Computed values

With optB88-vdW//rev-vdW-DF2, we obtain for Ru(hfac)2(CO)2 adsorbed on Ru(0001) precovered with 23.9 B per nm² (1.59 nm² cell, hfac: hexafluoroacetylacetonate) (remark: the same calculation in rev-vdW-DF2 missed its lab check on clean surfaces; the search may have missed a lower arrangement of the layer) an adsorption energy (negative values indicate binding) of -1.37 eV.